DFT results

compound & case & theory & remark & log K for binding at 25 °C \\
\hline
reaction [Ru(H$_{2}$O)$_{6}$]³⁺ + C$_{2}$H$_{7}$NO ⇌ [Ru(C$_{2}$H$_{7}$NO)(H$_{2}$O)$_{4}$]³⁺ + 2 H$_{2}$O in aqueous solution & ligand, in any protonation state: ethanolamine & ωB97M-V/C-PCM//B3LYP-D4 with no outer waters & the same calculation in ωB97M-V/SMD missed its lab check & 18.8 \\